Simulation summary

- NbTaP₂O₁₀ in P4mm, No. 99: AM05 (remark: doubtful: it includes the strain energy of another functional's geometry) energy of mixing from TaPO5 and NbPO5 in the P4/nmm structure 0.875 meV/atom